crystal, space group, system, theory, remark, result
Ga atom dissolved interstitially in amorphous Ta2O5, -, "charge q = +1, E_F − E_VBM = E_g/2, mean of the per-cell minimum-energy sites", r2SCAN+rVV10 on r2SCAN geometries, not checked against measurements; a learned potential made the glass, incorporation energy with respect to bulk Ga -0.69 eV; formation energy with μ_Ga set to the energy of an isolated Ga atom -3.72 eV
Ti dissolved interstitially in low-k organosilicate glass (SiCOH) with two CH3 groups for every three Si, -, "charge q = +1, E_F − E_VBM = E_g/2, mean of the per-cell minimum-energy sites", DD-PBE0 on r2SCAN geometries, not checked against measurements; the glass is a bond-switching model, formation energy with μ_Ti set to the energy of an isolated Ti atom -3.15 eV
ZrC, Fm-3m, interstitial Pt, RPBE on r2SCAN geometries, not checked against measurements; it pushes an atom of C off its site, E_sol(Pt) vs. bulk Pt 5.62 eV
Ta2C, P-3m1, "Re_Ta center, chemical-potential range limited by precipitation of the pure elements or by vacancies forming spontaneously, without other compounds as competing phases", optB86b-vdW on r2SCAN geometries, not checked against measurements, "defect formation energy of dissolved Re, Ta-rich chemical potentials, bulk Re reference 1.17 eV; defect formation energy of dissolved Re, C-rich chemical potentials, bulk Re reference 0.17 eV"